gas-phase dissociative electron attachment e⁻ + TMCTS → C4H15O4Si4⁻ (SMILES C[Si]1O[SiH](C)O[SiH](C)O[SiH](C)O1) + H, parent molecule: 2,4,6,8-tetramethylcyclotetrasiloxane
functional: r2SCAN-D4//ωB97X-D3(BJ)
remark: not checked against measurements
thermochemical threshold at 0 K: 2.52 eV

bixbyite yttrium oxide, Si substituting for O (Si_O)
functional: DD-RSH-CAM
remark: this charge state isn't settled
nearest-neighbor Si-O distance (charge state +3): 1.65 Å
off-center displacement of Si (charge state +3): 2.44 Å
nearest-neighbor Si-O distance (charge state 0): 1.78 Å
off-center displacement of Si (charge state 0): 1.50 Å
nearest-neighbor Si-Y distance (charge state -2): 2.54 Å
off-center displacement of Si (charge state -2): 0.86 Å

amorphous Si3N4 with 4.3 NH2 and 4.3 NH per nm², reaction [C7H5O2]* + HfCl4 → Cl* + [C7H5O2]HfCl3 at a full inhibitor layer of benzoic acid (bound by PhCOOH + NH2* → C7H5O2* + NH3; 4.3 per nm²), 1.16 nm² cell, gas at 10 Pa
functional: transition-state theory on r2SCAN+rVV10
remark: not checked against measurements; a higher saddle may lie on the way; its edge-sharing tetrahedra may be unusually reactive; one patch of a glass that a learned potential made; the slab has a lower form; with estimated vibrations
log10(net TOF / s⁻¹) at 150 °C, without competing reactions: -30.3
log10(net TOF / s⁻¹) at 250 °C, without competing reactions: -24.9
log10(net TOF / s⁻¹) at 350 °C, without competing reactions: -21.2

α-Al2O3 [R-3c], interstitial Cl, in the lowest form on its migration path
functional: HSE06
remark: a rival form or path lies close; not checked against measurements
minimum principal component of the elastic dipole tensor, charge state +1, Fermi level at the valence band maximum (positive for expansion): 22.4 eV
intermediate principal value of the force dipole tensor (elastic dipole, positive for dilation of the crystal) in the +1 charge state, E_F at the valence band top: 37.7 eV
largest elastic dipole eigenvalue at charge +1, Fermi energy at the valence-band maximum (positive if the lattice expands): 42.9 eV

silicon–cobalt neutral-atom pair in isolation, ΔE = E_pair − ΣE_atom, lowest electronic state identified
functional: scalar-relativistic MP2
remark: not checked against measurements; far from CCSD(T), as second order isn't enough
interaction energy at a separation of 1.1 Å: 28.10 eV
interaction energy at a separation of 1.2 Å: 15.61 eV
interaction energy at a separation of 1.3 Å: 7.697 eV
interaction energy at a separation of 1.4 Å: 2.511 eV
interaction energy at a separation of 1.5 Å: -0.924 eV
interaction energy at a separation of 1.6 Å: -3.142 eV

amorphous oxide with a metal composition of In:Ga:Zn = 2:2:1, O atom (bonded to 2 In and 2 Zn; 3.12 Å from the defect) at interstitial H (charge -1; as H on metal; nearest metals In at 1.8 Å, Ga at 1.9 Å, Zn at 3.3 Å, In at 3.4 Å and In at 3.4 Å)
functional: r2SCAN
remark: such values missed their lab check; a learned potential made the glass; usually not the lowest form at this charge; includes a lasting rearrangement of the glass
NQCC C_Q for ¹⁷O: 2.28 MHz
EFG asymmetry parameter η: 0.78

clean ruthenium (0001) surface, reaction Hf(OtBu)4 → C16H35HfO4* + H* (by C-H scission; Hf(OtBu)4 = tetrakis(tert-butoxo)hafnium) at a full inhibitor layer of pyridine (bound by pyridine → pyridine*; 2.5 per nm²), 1.57 nm² of surface per supercell
functional: rev-vdW-DF2//r2SCAN+rVV10
remark: not checked against measurements; the inhibitors move aside, over an unknown barrier
E_TS relative to the separated reactants: 1.02 eV
activation energy from the adsorbed state: 1.99 eV
E_TS(inhibited) − E_TS(uninhibited), each at its best site: 2.56 eV
final-state energy with products adsorbed, relative to reactants at infinite separation: 0.28 eV

indium arsenide (InAs), Mn substituting for In (Mn_In), Δμ_i = 0 for all elements, relative to the elemental phases
functional: rev-vdW-DF2 with HSE06 band edges
remark: not checked against measurements
formation energy ΔE_f with the Fermi level at the center of the bandgap: 1.09 eV
most stable charge state with the Fermi level at midgap: -1 e